Computed values

According to rVV10, a two-dimensional structure of Zr2VTe6 (C2/m, #12) (2 layers) has a cleavage energy of 0.47 J/m2.